crystal & space group & system & theory & remark & result \\
\hline
IGZO (ZnInGaO$_4$) & R3m & zinc-site titanium, ordered structure, +2 charge state, defect concentration 1×10²⁰ cm⁻³, 300 K, RTA, electron-phonon scattering neglected & HSE06 (partly with r2SCAN force constants) + T-matrix and Boltzmann transport & the same calculation in r2SCAN missed its lab check on dopants that give free carriers; the defect's scattering is probably a little low; the real, disordered material conducts heat much less well & frequency below which phonons carry 50% of the heat 1.6 THz; phonon mean free path at 50% cumulative thermal conductivity 210 nm \\
methylated amorphous SiO2 (a model of SiOCH), with 2.8 Si-CH3 and 1.4 OH per nm², carrying the product of O-H* + Ru(PhEt)(Et-chd) → O-Ru(PhEt)(Et-chd·H)* & - & reaction Ru(PhEt)(Et-chd·H)* + H2 → RuH(PhEt)(Et-chd·H)* + H* (with that H on an atom that held the fragment), lateral cell area 1.45 nm², under 10 Pa of gas & transition-state theory on rev-vdW-DF2//r2SCAN+rVV10 & not checked against measurements; a by-product's leaving isn't counted; a lower path may exist; a product has no bond to the surface, and might desorb; one patch of a glass that a learned potential made; other bonds change too; the product can fall back, so it assumes a further step that takes 1 s; the slab may have a lower form & common logarithm of the net per-site reaction rate in s⁻¹ at 150 °C, competition from other reactions ignored -10.8; common logarithm of the net per-site reaction rate in s⁻¹ at 250 °C, competition from other reactions ignored -8.2; common logarithm of the net per-site reaction rate in s⁻¹ at 350 °C, competition from other reactions ignored -6.8; common logarithm of the net per-site reaction rate in s⁻¹ at 450 °C, competition from other reactions ignored -7.2 \\
cleavage of the Si–O bond by HF in water for the Si(OSiH$_3$)$_3$-OH cluster model of SiO$_2$ & - & 3 extra explicit H2O, [etchant] = 1 M, associative pathway & r2SCAN-D4/SMD//B3LYP-D4 & this method missed its lab check; the change with temperature is unreliable & common logarithm of the transition-state theory (TST) rate per bond per second in 1 molar etchant at 80 °C 3.4 \\
monoclinic zirconium oxide & - & interstitial fluorine atom, charge -1, atom: F with 3 Zr at 2.18 to 2.44 Å and 6 O at 2.28 to 2.62 Å, part of the defect & r²SCAN & - & QTAIM atomic charge of F in the ground state -0.80 e \\